Simulation summary

| compound | symmetry | system | theory | remark | result | lab value |
|---|---|---|---|---|---|---|
| PdSe2 | Pa-3 | - | r2SCAN meta-GGA | - | lattice parameter a 6.237 angstrom; ρ_calc 7.237 g/cc; average nearest-neighbor distance 2.466 angstrom; shortest Se–neighbor distance in the first coordination shell 2.390 angstrom; distance from Se to its farthest first-shell neighbor 2.617 angstrom | PdSe2 (distorted pyrite-type orthorhombic, Pbca): density 6.77 g/cm³ |
| Fe2 Si1 | No. 189 | - | r2SCAN meta-GGA | - | lattice parameter a 6.333 angstrom; unit cell dimension c 2.991 angstrom; ρ_calc 6.704 g/cc; average nearest-neighbor distance 2.346 angstrom | Fe2 Si1 (phase not stated): density 7 g/cm³ |
| Au1 Mn2 Ru1 Sb2 | No. 115 | +1% uniaxial strain along [110] | DFT (PBEsol) | - | lattice parameter a 4.310 angstrom; unit cell dimension c 6.244 angstrom; ρ_calc 9.328 g/cc; average nearest-neighbor distance 2.622 angstrom; shortest Sb–neighbor distance in the first coordination shell 2.595 angstrom; distance from Sb to its farthest first-shell neighbor 3.306 angstrom | - |
| Hg2 S1 Se1 Te6 Zn6 | No. 8 | - | HSE06 hybrid DFT | doubtful: two programs disagree under PBEsol | lattice parameter a 28.26 angstrom | - |
| Cr1 Nb1 Se5 | No. 11 | - | rev-vdW-DF2 | - | lattice parameter a 9.150 angstrom; unit-cell parameter b 3.512 angstrom; unit cell dimension c 10.32 angstrom; ρ_calc 5.997 g/cc; average nearest-neighbor distance 2.492 angstrom; conventional unit cell angle β 115.7 degrees | - |
| La1 Mg2 Rh1 | No. 63 | - | DFT (PBEsol) | - | lattice parameter a 4.051 angstrom; unit-cell parameter b 10.29 angstrom; unit cell dimension c 8.586 angstrom; ρ_calc 5.389 g/cc; average nearest-neighbor distance 2.787 angstrom | - |
| Ir5 Pd1 | No. 164 | - | r2SCAN meta-GGA | - | lattice parameter a 2.728 angstrom; unit cell dimension c 13.38 angstrom; ρ_calc 20.55 g/cc; average nearest-neighbor distance 2.707 angstrom | - |
| Fe1 Hf3 Ru2 | No. 123 | at 12 GPa | DFT (PBEsol) | - | lattice parameter a 3.118 angstrom; unit cell dimension c 9.326 angstrom; ρ_calc 14.53 g/cc; average nearest-neighbor distance 2.688 angstrom; average distance from the Hf site to its first coordination shell 2.833 angstrom | - |